Computed values

We ran PBEsol on neutral interstitial carbon in tetragonal Pd4Pt4Fe (I4/mmm) (27-atom supercell) and found that its max. displacement of host atoms is 0.068 angstrom.